First-principles data

Q: What does HSE06+D3 give for Ag2In2TeSe3 [C2]?
A: The E_form is -0.43 eV atom⁻¹.

Q: What does DFT-r2SCAN give for chalcopyrite CuBS2?
A: The E_form is -0.45 eV atom⁻¹.

Task: estimate the DFT-r2SCAN result for Cu8Ga7OsO16 [P1].
Answer: E_form -1.19 eV atom⁻¹

Task: estimate the DFT-r2SCAN result for VFeSb [F-43m].
Answer: E_form -0.12 eV atom⁻¹